Calculated properties

formula, symmetry, functional, result
IrNb9S20 (iridium niobium sulfide), #2, r2SCAN+rVV10, Vzz(Ir) 16.7 ×10²¹ V/m²; ηQ(Ir) 0.63; modulus of the iridium nuclear quadrupole coupling e²Qq/h 329 MHz; highest nuclear quadrupole resonance frequency of iridium 175 MHz
ZrPtSi3 (zirconium platinum silicide), #10, DFT-r2SCAN, Vzz(Pt) -11.0 ×10²¹ V/m²; ηQ(Pt) 0.85
Pd8Au2Te (palladium gold telluride), #12, DFT-r2SCAN, Vzz(Au) -0.47 ×10²¹ V/m²; ηQ(Au) 0.47; modulus of the gold nuclear quadrupole coupling e²Qq/h 6.24 MHz; highest nuclear quadrupole resonance frequency of gold 3.24 MHz
Mg2Pd3Au, Cmmm, DFT-r2SCAN, Vzz(Au) 9.98 ×10²¹ V/m²; ηQ(Au) 0.48
Ti-Mn-Pt compound Ti5Mn4Pt, #123, DFT-r2SCAN, Vzz(Pt) -20.7 ×10²¹ V/m²; ηQ(Pt) 0.00
OsCs2Br2Cl4, #139, r2SCAN+rVV10, Vzz(Os) 36.0 ×10²¹ V/m²; ηQ(Os) 0.18
Ti-Pt-Au compound TiPt2Au, #59, DFT-r2SCAN, Vzz(Au) 15.3 ×10²¹ V/m²; ηQ(Au) 0.31; modulus of the gold nuclear quadrupole coupling e²Qq/h 202 MHz; highest nuclear quadrupole resonance frequency of gold 102 MHz
InAlIrO6, P-31c, DFT-r2SCAN, Vzz(Ir) 6.01 ×10²¹ V/m²; ηQ(Ir) 0.04; modulus of the iridium nuclear quadrupole coupling e²Qq/h 118 MHz; highest nuclear quadrupole resonance frequency of iridium 59.3 MHz